Calculated properties

We ran DFT (PBEsol) on rock-salt TiN [Fm-3m] and found that its formation energy per atom is -1.92 eV atom⁻¹. In the lab, it shows a formation enthalpy of -336 kJ/mol (NaCl type, 298 K).
When rhombohedral RbNdS2(10-11) grown on tetragonal copper indium sulfide (110) is calculated with r2SCAN+rVV10 with HSE06 band edges (remark: 4f levels left out), the VBM of RbNdS2 relative to CuInS2 is -0.901 eV and the CBM of RbNdS2 relative to CuInS2 is 0.986 eV.
When AlSr on amorphous zirconia is calculated with r2SCAN meta-GGA (remark: a learned potential made the glass; this method failed a lab check: effective work function on HfO₂), the Φ_m,eff is 3.48 eV.
When tantalum nitride (10-11) (P-62m) covered by bcc lithium(110) is calculated with r2SCAN+rVV10, the work of separation W_sep is 2.25 J/m2, the shortest nearest-neighbor distance across the interface is 1.98 Å and the CPD is -0.795 eV.
We ran r2SCAN+rVV10 with HSE06 band edges on a titanium(10-10) contact to 1L-MoSi2N4 (remark: this method failed a lab check: a barrier's change between two contacts, against spectra) and found that its E_c − E_F at the interface is -0.0411 eV and its E_F − E_v at the interface is 2.42 eV.
We ran r2SCAN+rVV10 on CaCu5-type ThIr5(0001) covered by fcc gold(111), lattice match 2 and found that its work of separation W_sep is 3.60 J/m2, its shortest nearest-neighbor distance across the interface is 2.72 Å and its CPD is 0.403 eV.
We ran r2SCAN+rVV10 with HSE06 band edges on fcc nickel(111)/hexagonal cadmium selenide (10-10) (remark: this method failed a lab check: a barrier's change between two metals on one substrate) and found that its E_c − E_F at the interface is 0.0300 eV and its E_F − E_v at the interface is 1.43 eV.
We ran r2SCAN meta-GGA on the palladium monosilicide–AlGaAs2(001) interface and found that its interface energy is 0.877 J/m2.